Computed values

Zr₂MgN₃ [Pnma] by r2SCAN meta-GGA → absorption cross section per unit volume of a small sphere in water from 400 to 700 nm 20 μm²/μm³, absorption cross section per unit volume of a small sphere in water from 700 to 1350 nm 19 μm²/μm³
Cu₂BaAs₂ [P4/mmm] by r2SCAN meta-GGA → 4p orbital population per As atom (occupied states) 4.2, normalized first moment of the occupied As 4p projected density of states about EF -3.66 eV
U5Ge4 [P63/mcm] by r2SCAN meta-GGA → mean Bader charge on uranium atoms 1.06 e, mean Bader charge on germanium atoms -1.32 e
Sc₆GeSe₅ [C2/m] by r2SCAN meta-GGA → unscreened Drude plasma energy 4.10 eV, lowest of the three principal unscreened plasma energies 3.83 eV, lowest plasmon excitation energy 18.27 eV, solar absorptance αs (opaque) 53 %, daylight transmittance of a 10 nm film 56 %, hyperbolic bandwidth 0.00 eV
KCuCrSe3 [P21/m] by r2SCAN meta-GGA → partial DOS of Cu 3d states at EF per eV and Cu atom 0.33, partial DOS of Cr 3d states at EF per eV and Cr atom 0.19, partial DOS of Se 4p states at EF per eV and Se atom 0.35
AuYTe₂ [Cm] by HSE06 hybrid DFT → calculated band-gap energy 1.08 eV
AgCuScY [P4mm] by r2SCAN meta-GGA → hyperbolic bandwidth 0.00 eV, average imaginary part of the interband relative permittivity (800–2500 nm) 35
ZrCaSb [I4/mmm] by r2SCAN+rVV10 → ρλ product along the least favorable axis 70.4 ×10⁻¹⁶ Ω m²
Bi₂AuBa₂ [C2/m] by r2SCAN+rVV10 → single-crystal elastic constant C46 2.6 GPa
PtCaGe [Pnma] by r2SCAN meta-GGA → 5d orbital population per Pt atom (occupied states) 9.2, normalized first moment of the occupied Pt 5d projected density of states about EF -3.43 eV, 4s orbital population per Ge atom (occupied states) 1.6, normalized first moment of the occupied Ge 4s projected density of states about EF -8.80 eV, 4p orbital population per Ge atom (occupied states) 3.3, normalized first moment of the occupied Ge 4p projected density of states about EF -3.10 eV
Al₅HfMg₂ [I4/mmm] by r2SCAN meta-GGA → mean atomic volume 17.7 Å3/atom
CuRhBa₂ [Amm2] by r2SCAN meta-GGA → partial DOS of Ba 5d states at EF per eV and Ba atom 0.24, partial DOS of Rh 4d states at EF per eV and Rh atom 0.22, partial DOS of Cu 3d states at EF per eV and Cu atom 0.065
In₃Ca₄Ge₄ [C2/m] by r2SCAN meta-GGA → ΔHf -0.59 eV per atom
C7H4N3OTl [P21/c] by r2SCAN+rVV10 → 2p orbital population per O atom (occupied states) 4.5, centre of gravity of the occupied O 2p states with respect to the top of the valence band -3.46 eV, 2p orbital population per N atom (occupied states) 3.3, centre of gravity of the occupied N 2p states with respect to the top of the valence band -4.19 eV, 1s orbital population per H atom (occupied states) 0.7, centre of gravity of the occupied H 1s states with respect to the top of the valence band -6.29 eV
RuNi₄Nb [F-43m] by r2SCAN meta-GGA → μ_0M_s 0.35 T, spin polarization of the density of states at the Fermi level -33 %
Bi₄SrBa [Pm] by r2SCAN+rVV10 → unscreened Drude plasma energy 1.70 eV, lowest of the three principal unscreened plasma energies 0.93 eV, lowest plasmon excitation energy 11.12 eV, solar absorptance αs (opaque) 49 %, daylight transmittance of a 10 nm film 23 %, hyperbolic bandwidth 0.00 eV
Os₆Pb₄O₁₉ [I23] by r2SCAN meta-GGA → modulus of elasticity in shear 51.0 GPa, Young modulus 136 GPa, Poisson's ratio σ 0.33, ρ 9.66 g/cm3, bulk modulus 133 GPa, universal anisotropy index A^U 1.1
ScPSe₄ [P-1] by r2SCAN+rVV10 → 3d orbital population per Sc atom (occupied states) 1.6, centre of gravity of the occupied Sc 3d states with respect to the top of the valence band -2.11 eV, 3p orbital population per P atom (occupied states) 3.0, 4p orbital population per Se atom (occupied states) 4.5, centre of gravity of the occupied Se 4p states with respect to the top of the valence band -2.39 eV
ZnCu₂Ca₆ [Immm] by r2SCAN meta-GGA → mean atomic volume 29.4 Å3/atom
Ir₁₃Y₄Si₉ [Pmmn] by r2SCAN meta-GGA (remark: metallic, and in good metals electrons carry most of the heat) → B/G 2.32, longitudinal wave speed cL 5.28 km/s, transverse acoustic velocity 2.76 km/s, mean acoustic wave velocity 3.09 km/s, characteristic Debye temperature Θ 368 K, minimum lattice thermal conductivity 0.96 W/mK
SnZn₂Rh₄Mg [R-3m] by r2SCAN meta-GGA → single-crystal elastic constant C11 294 GPa, single-crystal elastic constant C12 121 GPa, single-crystal elastic constant C13 107 GPa, single-crystal elastic constant C33 303 GPa, single-crystal elastic constant C44 73.9 GPa, single-crystal elastic constant C14 -15.1 GPa
W₇V₂ [P-3m1] by r2SCAN meta-GGA → interband contribution to ε2 at 0.5 eV 30, interband contribution to ε2 at 0.75 eV 32, interband contribution to ε2 at 1 eV 38, interband contribution to ε2 at 1.25 eV 35, interband contribution to ε2 at 1.5 eV 32, interband contribution to ε2 at 2 eV 23
RuLu [Pm-3m] by r2SCAN meta-GGA → avg. Bader vol. (Lu) 13.6 Å3, avg. Bader vol. (Ru) 22.7 Å3
CuNi₃Co [R3m] by r2SCAN with spin–orbit coupling → Co orbital moment for magnetization along the c axis 0.073 μ_B, orbital magnetic moment of cobalt with spins along the a axis 0.070 μ_B
SrRh₆SiBi₃ [P-6m2] by r2SCAN meta-GGA → Drude plasma frequency 3.08 eV, square root of the mean-square Fermi velocity 4.46 ×10⁵ m/s, ρ0 × λ 24.1 ×10⁻¹⁶ Ω m², minimum plasma frequency 2.80 eV, maximum Drude plasma frequency 3.21 eV, ρλ product along the best axis 22.2 ×10⁻¹⁶ Ω m²
C₁₇H₁₈OS₂ [Iba2] by r2SCAN+rVV10 → E(VB) − E(VB−1) 0.03 eV
Ba2La3NpN6 [C2/m] by r2SCAN meta-GGA → net magnetization 0.13 μB per atom
CaPtZn2Ga [Imm2] by r2SCAN meta-GGA → bulk modulus 81 GPa
GdI₃O₉ [P2₁/c] by HSE06 hybrid DFT → calculated smallest direct gap 4.97 eV, calculated E_gap with SO coupling 4.86 eV
Ga₄Pd₃RhCa₂ [P-4m2] by r2SCAN meta-GGA → DOS at EF 0.38 per eV per atom
SnAl₃Zn₄Ba₂ [P-4m2] by r2SCAN meta-GGA → single-crystal elastic constant C11 90.8 GPa, single-crystal elastic constant C12 21.7 GPa, single-crystal elastic constant C13 38.5 GPa, single-crystal elastic constant C33 85.9 GPa, single-crystal elastic constant C44 35.4 GPa, single-crystal elastic constant C66 30.4 GPa
Li₂PtO₆H₆ [P2₁/c] by r2SCAN meta-GGA → ΔHf -1.24 eV per atom